Computed values

With r2SCAN meta-GGA, we obtain for Sr₃ZnAl₃Ge₂ (space group P6̄2m) an E_f of -0.41 eV/atom.
With r2SCAN+rVV10, we obtain for La₅InSe₈ (space group I4̄) an elastic constant C11 of 115 GPa, an elastic constant C12 of 31.8 GPa, an elastic constant C13 of 36.0 GPa, an elastic constant C33 of 124 GPa, an elastic constant C44 of 27.2 GPa and an elastic constant C66 of 19.8 GPa.